formula  space group  system  method  remark  surface energy [J/m2]
La2PSe  R-3m  (10-17) surface  r²SCAN  -  0.86
Y11Ge10  I4/mmm  (112) surface  r²SCAN  -  1.17
Mn2Co3Si  Cmmm, No. 65  (010) surface plane  r²SCAN  -  2.05
GaPSe2S2  P222, No. 16  (001) surface plane  r²SCAN  -  0.03
Mo2MnB2  P4/mbm  (310) surface  r²SCAN  -  3.20
HoMg2Co9  R-3m, No. 166  (01-12) surface plane  r²SCAN  -  2.02
α-Zn3V2O8  -  (131) surface plane  r²SCAN  -  0.69
Cs2HgAsI6  Fm-3m, No. 225  (311) surface plane  r2SCAN+rVV10  -  0.20
Sr2ZnSbP  Cmc2_1, No. 36  (001) surface plane  r²SCAN  may be polar  0.67
Cu5Si  P-62m  (21-30) surface  r²SCAN  -  1.46
Ag2CuSbTe4  I-42m, No. 121  (112) surface plane  r²SCAN  -  0.25
Sc4Sb3S  Cmmm  (010) surface  r²SCAN  -  0.56
Cu2GaBS4  I-4, No. 82  (110) surface plane  r²SCAN  -  0.48
Ag2BeSiS4  Pc, No. 7  (010) surface plane  r2SCAN+rVV10  -  0.42
Hf3Al2  P4_2/mnm, No. 136  (102) surface plane  r²SCAN  -  2.06
LaMg3Ga2  P6/mmm, No. 191  (30-31) surface plane  r²SCAN  -  0.89
Hg4In5Te  C2/m  (113) surface  r2SCAN+rVV10  -  0.46
V3InN  Pm-3m, No. 221  (110) surface plane  r²SCAN  -  2.17
TaV4Tc3  Im-3m, No. 229  (321) surface plane  r²SCAN  -  3.29
ordered Hf0.5Zr1.5N  Amm2, No. 38  (031) surface plane  r²SCAN  -  2.07
PrGaTe2  Pmc2_1, No. 26  (001) surface plane  r2SCAN+rVV10  -  0.64
Hg2SiF5  Cm, No. 8  (021) surface plane  r2SCAN+rVV10  perhaps lowered by a distortion  0.32
HfZrTi2P2  I4mm, No. 107  (001) surface plane  r²SCAN  -  2.18
Mg2GaPN4  Pmn2_1, No. 31  (120) surface plane  r²SCAN  -  1.61
SbAsS3  Pnma, No. 62  (103) surface plane  r2SCAN+rVV10  -  0.24
Li2MgCl4  Imma, No. 74  (101) surface plane  r²SCAN  -  0.24
Si2ON2  Cmc2_1, No. 36  (110) surface plane  PBEsol  -  1.93
Ni3RhGa4  P4/mmm, No. 123  (111) surface plane, no spin  PBEsol  -  1.42
PrCrSe3  Pnma, No. 62  (100) surface plane  r2SCAN+rVV10  -  0.84
Hf4N  Cmce, No. 64  (001) surface plane  r2SCAN+rVV10  -  2.54
Gd2S3-type Sc2O3  -  (100) surface plane  r²SCAN  -  0.80
BaLu2O4  Pnma  (001) surface  r²SCAN  -  1.00